Calculated properties

| crystal | system | method | remark | NQCC C_Q for ¹⁷O [MHz] |
|---|---|---|---|---|
| amorphous Ga-Zn oxide (Ga:Zn = 2:1) | O atom (bonded to 2 Ga and 2 Zn at 1.89 to 2.15 Å), defect-free, quenched sample 2 | r2SCAN with semicore states | such values missed their lab check; a learned potential made the glass | -3.07 |